{"formula": "vitreous GeSe", "case": "reaction Ge-Se + H2 → Ge-H + H-Se of one molecule with one Ge-Se bond, mean over 3 typical bonds", "xc": "r2SCAN on r2SCAN+rVV10 geometries", "remark": "barely checked against measurements; a learned potential made the glass; probably about 0.2 eV too low, to judge by coupled cluster on molecules; many such bonds gave no path; at some sites the attacked bond doesn't fully break; at some sites it includes a lasting rearrangement of the glass", "transition-state energy relative to the gas-phase molecule and pristine glass [eV]": 1.96}
{"formula": "zinc-blende SiGe", "case": "Sb–P complex (Sb_Si–P_Ge), an ordered alloy, charge 0, C3v symmetry, atom: the defect's P, with 3 Si as neighbours", "xc": "r²SCAN", "largest eigenvalue of the on-site force-constant matrix (all other atoms held fixed) [eV/Å²]": 15.4, "intermediate principal value of the onsite force-constant tensor Φii (all other atoms clamped) [eV/Å²]": 15.4, "smallest eigenvalue of the on-site force-constant matrix with all other atoms held fixed [eV/Å²]": 2.07}
{"formula": "reaction Co(EtCp)2* → Co(cyclo[C(CHCH3)CHCHCHCH])(EtCp)* + H* on Si-terminated CoSi2(111) precovered with 8.1 H per nm²", "case": "1.49 nm² cell", "xc": "harmonic transition-state theory on r2SCAN+rVV10//rev-vdW-DF2", "remark": "the same calculation in rev-vdW-DF2 missed its lab check on clean surfaces' barriers; the layer has a lower arrangement that the search missed; may be too fast, as any rise to the separated fragments isn't counted", "base-10 logarithm of the forward reaction rate constant in s⁻¹ at 200 °C": 1.2, "base-10 logarithm of the forward reaction rate constant in s⁻¹ at 300 °C": 3.3, "base-10 logarithm of the forward reaction rate constant in s⁻¹ at 400 °C": 4.7}
{"formula": "4H-SiC", "case": "pair made of vanadium replacing Si and As replacing Si, 4H polytype, charge 0, spin 1, on the hexagonal site of Si and the quasi-cubic site of Si, about Cs symmetry, nucleus: V with 4 C at 2.01 to 2.07 Å, part of the defect and with the most spin", "xc": "DD-PBE0 on HSE06 geometries", "remark": "transition-metal guests' couplings missed their lab check; the orbital term is left out, and may be large", "Fermi contact contribution to the ⁵¹V hyperfine coupling [MHz]": -68.1, "dipolar ⁵¹V hyperfine coupling T (A∥ = a_iso + 2T) [MHz]": 14.9}
{"formula": "amorphous In-Ga-Zn-O (In:Ga:Zn = 4:1:1)", "case": "O atom (neighbours Ga at 1.90 Å (which has 5 O), Zn at 2.05 Å (4 O), Zn at 2.06 Å (4 O), In at 2.16 Å (7 O)), defect-free, quenched sample 6, 1 eV broadening, energy scale calibrated to ZnO's measured peak", "xc": "r2SCAN with half a core hole", "remark": "not checked against measurements; a learned potential made the glass", "maximum cross-section σ_max of the 1st of 5 O K-edge absorption peaks [Mb]": 1.00, "σ_peak (O K-edge, 2nd of 5 peaks) [Mb]": 0.95, "maximum cross-section of the 3rd of 5 peaks in the O K-edge absorption spectrum [Mb]": 0.91, "O K-edge NEXAFS peak height (absolute cross section, 4th of 5 peaks) [Mb]": 0.76, "O K-edge NEXAFS peak height (absolute cross section, 5th of 5 peaks) [Mb]": 0.51}
{"formula": "F segregant at the Σ11 (113)[1-10] STGB in fcc Al", "case": "one solute atom per 0.93 nm²", "xc": "RPBE", "remark": "the same calculation in r2SCAN missed its lab check", "segregation energy from its most stable form, off the lattice sites beside an empty Al site, in bulk Al (negative if bound) (most stable site) [eV]": -0.45}
{"formula": "AlH(CH3)2···CH3SH precursor complex on the gas-phase protolysis pathway to AlH(CH3S)(CH3) + CH4", "case": "singlet", "xc": "PBE0-D3(BJ)//ωB97X-D3(BJ)", "remark": "not checked against measurements", "H(298 K) − ΣH(free reactants, 298 K) [kJ/mol]": -65.8}
{"formula": "amorphous In-Ga-Zn-O (In:Ga:Zn = 1:3:6)", "case": "O atom (bonded to 1 In, 1 Ga and 2 Zn; 3.56 Å from the defect) at interstitial H (charge +1; as a hydroxyl; nearest metals Ga at 2.4 Å, Ga at 2.5 Å, Zn at 2.8 Å, In at 3.4 Å and Zn at 3.5 Å)", "xc": "r²SCAN", "remark": "not checked against measurements; a learned potential made the glass; without the cell's charged background, about 0.2 eV higher per unit of positive charge; with the core hole its sign may differ", "initial-state O 1s binding energy relative to the average for oxygen in the defect-free film [eV]": 0.08, "initial-state contribution to the O 1s binding energy shift, referenced to the same atom with no defect present [eV]": 0.18}
{"formula": "amorphous Sc2O3", "case": "reaction Sc-O + HF → Sc-F + H-O of one molecule with one Sc-O bond, at one 2.45 Å bond picked as typical, with the attacked Sc bonded to 7 O, and the leaving O to 5 Sc at angles of 89°, 89°, 92° and 155° to the bond", "xc": "rev-vdW-DF2 on r2SCAN+rVV10 geometries", "remark": "the same calculation in r2SCAN+rVV10 missed its lab check on reaction energies; a learned potential made the glass; other bonds change too; the search is unsure in glasses with a metal; the molecule falls apart with no barrier; the attacked bond doesn't fully break", "net reaction energy E_rxn (reference: molecule in vacuum and empty glass matrix, negative values favorable) [eV]": 0.17}
{"formula": "O/Cl-Ge(111) (one Cl atop every surface Ge, 21.7 O per nm²)", "case": "1.25 nm² cell", "xc": "r2SCAN+rVV10", "remark": "a rebuilt layer, which a real surface needn't reach", "N_broken (back bonds, per cell)": 28}
{"formula": "SiH3SiH2 on the (321) surface of molybdenum precovered with 10.8 fluorine atoms per nm²", "case": "1.11 nm² cell", "xc": "r2SCAN+rVV10//rev-vdW-DF2", "remark": "the same calculation in rev-vdW-DF2 missed its lab check on clean surfaces; an adsorbed state may be short-lived; an adsorbate has partly split", "shift in adsorption energy vs. the clean surface (positive if weaker) [eV]": 2.78}
{"formula": "gas-phase protolysis MoCp2Cl2 + HI → MoCpCl2I + CpH", "xc": "ωB97M-V//ωB97X-D3(BJ)", "remark": "this method missed its lab check on transition metals' reaction enthalpies", "heat of reaction ΔH at 298 K [kJ/mol]": 40.9, "Gibbs free energy of the products relative to the reactants at 100 °C and 1 bar [kJ/mol]": 20.4, "Gibbs free energy of the products relative to the reactants at 200 °C and 1 bar [kJ/mol]": 15.4, "Gibbs free energy of the products relative to the reactants at 300 °C and 1 bar [kJ/mol]": 10.7, "Gibbs free energy of the products relative to the reactants at 400 °C and 1 bar [kJ/mol]": 6.1}
{"formula": "reaction H2O* → OH* + H* on Ru(0001) precovered with 1.3 hfac per nm²", "case": "1.59 nm² cell, hfac: hexafluoroacetylacetonate", "xc": "optB88-vdW//rev-vdW-DF2", "remark": "the same calculation in rev-vdW-DF2 missed its lab check on clean surfaces' barriers; the barrier may be too high, as the path starts above the reactants' lowest state; the clean surface's cell may differ in width", "TS energy shift, covered minus clean surface, gas-referenced [eV]": -0.04}
{"formula": "MgO", "case": "Rh replacing Mg (Rh_Mg), charge 0, spin 1/2, about D4h symmetry, nucleus: Mg with 6 O at 1.98 to 2.12 Å, 4.26 Å from the atom with the most spin, mean of 2 alike", "xc": "DD-PBE0 on HSE06 geometries", "remark": "the isotropic part lacks core polarization", "A_iso(²⁵Mg) [MHz]": -4.38, "anisotropic ²⁵Mg hyperfine coupling constant b (A∥ = a + 2b) [MHz]": -0.41}
{"formula": "Zn4SeS3", "sg": "P-43m", "case": "Co on Zn's site, an ordered alloy", "xc": "r2SCAN with HSE06 band edges", "remark": "a further charge may be stable; a charge may not be stable; this method missed its lab check", "most positive stable charge [e]": 1}
{"formula": "(Ca, Ti) co-doped layered hexagonal Al0.67Sc0.33N with 4.17% Ca and 4.17% Ti on the cation sites, layers held flat", "case": "stress-free, one quasi-random Al28Sc16Ti2Ca2N48 cell", "xc": "PBEsol", "remark": "not checked against measurements", "lattice constant a [Å]": 3.474, "c [Å]": 4.290}